Simulation summary

Compound; Space group; System; Method; Result
Ti₂HfMg₂CN₄; R3m; -; r2SCAN meta-GGA; "crystal density 6.24 g cm⁻³; cohesive energy (E_coh) 6.03 eV per atom; total density of states (TDOS) at EF 0.055 per eV per atom"
Rb₁₂SiTe₃F₁₀; Im3̄m; -; DD-RSH-CAM; theoretical DD-RSH-CAM band gap 4.65 eV
monoclinic Pt₃Si; -; (101̄) facet; r2SCAN meta-GGA; γ_surf 1.58 J m⁻²
Ag₃₁TlS₁₆; Imm2; (100) facet; r2SCAN meta-GGA; γ_surf 0.32 J m⁻²